## RbH₂PO₃Te in No. 8
PBE0@PBE results
theoretical lowest direct band-gap energy E_dir: 4.729 eV